Computed values

Cs2I6KY (Fm-3m) by r²SCAN+rVV10, harmonic -> lowest phonon frequency at cell-doubling wave vectors from r2SCAN (negative values denote imaginary modes) -25 1/cm, frequency of the top phonon branch at Γ at the r2SCAN level, ignoring LO-TO splitting 175 1/cm, r2SCAN+rVV10 maximum phonon frequency ω_max 196 1/cm, frequency of the most unstable phonon mode in r2SCAN with van der Waals corrections (negative, or 0 if none is unstable) -25 1/cm, frequency ω of the softest q = 0 optical phonon (r2SCAN with a dispersion correction, imaginary values given as negative) -25 1/cm, octahedral tilt mode frequency (dispersion-corrected r2SCAN, negative if imaginary) -25.4 1/cm